DFT results

Crystal & Case & Method & Remark & Result \\
\hline
gaseous WMe5⁺ & singlet, cation of: pentamethyltungsten & ωB97X-D3(BJ) & - & distance from the W centre to the nearest ligand C atom 2.052 Å; longest centre–ligand distance r_max(W–C) 2.087 Å; smallest angle subtended at tungsten by two bonded carbon atoms 81 degrees; largest angle subtended at W by two C atoms 135 degrees \\
Ru(0001), with a full layer of H in fcc hollows & C atom (in C6H19N2Si, which has no bond to the surface; bonded to 3 H and Si; C-Si 1.84 Å) of reacted SiMe2(NMe2)2 (turned into C6H19N2Si (with H from the slab, with no bond to the surface)), coverage 0.99 per nm² & PBEsol ΔSCF on r2SCAN+rVV10 geometries & not checked against measurements; other products may be lower; the hole is probably overscreened in this small cell; a charge-transfer final state, so the main line may lie higher & C 1s core-level shift relative to C bonded to 3 H and Si in gas-phase SiMe2(NMe2)2 after adding the work function of the adsorbate-free surface 0.94 eV \\
bare Mo(110) slab & surface Mo atom (bonded to H and 10 Mo; level with the adsorbate-free surface's top heavy atom; one of 3 alike) beside the adsorbed product of the step OH* → O* + H* (earlier: OH is adsorbed alone), areal coverage of 0.89 per square nanometer & r2SCAN ΔSCF on r2SCAN+rVV10 geometries & the product may have lower forms & Mo 3d5/2 BE (vs. E_F, one-point calibration to experiment) 227.67 eV; Mo 3d5/2 core-level shift with respect to the substrate line -0.22 eV; Mo 3d5/2 CLS in the initial-state approximation, relative to the substrate peak -0.04 eV; final-state relaxation term in BE(Mo 3d5/2) − BE(substrate Mo 3d5/2) -0.18 eV \\
amorphous indium zinc oxide with an atomic In:Zn ratio of 1:3 & O atom (bonded to 1 In and 3 Zn; to 1 In and 4 Zn without the defect; 2.96 Å from the defect) at interstitial H (charge -1; as a hydroxyl; nearest metals Zn at 2.2 Å, Zn at 2.3 Å, In at 2.5 Å, In at 2.6 Å and In at 2.6 Å) & r2SCAN & not checked against measurements; a learned potential made the glass; it may ionize in a larger cell; metals trap two of the electrons, and in HSE06 such forms are almost never as stable as charge +1; includes a lasting rearrangement of the glass; without the cell's charged background, about 0.2 eV higher per unit of positive charge; with the core hole its sign may differ & initial-state ΔBE(O 1s) vs. the O mean in the defect-free film -0.12 eV; defect-induced initial-state shift in the O 1s binding energy of the same atom -0.04 eV \\